According to r2SCAN+rVV10, K$_2$GdP$_2$S$_7$ (space group C2, monoclinic) has a nearest neighbours (P–S) of 1.99 Å, a nearest neighbours (Gd–S) of 2.83 Å and a nearest neighbours (K–S) of 3.16 Å. According to r2SCAN+rVV10, ZrSe$_2$Br$_2$ (space group P-1, triclinic) has a formation energy of -1.30 eV per atom.